Computed values

formula  space group  system  theory  result
monoclinic TaNb3BC3  Cm  -  r²SCAN  density of states within about 0.4 eV of the Fermi energy 0.325 states/eV per atom; Γ-point frequency of the computational cell's topmost phonon branch 645.8 cm⁻¹
TiZr2N  Immm  on the lattice of HfZr2N  r²SCAN  lowest zone-centre optic mode frequency (negative when imaginary) 156.8 cm⁻¹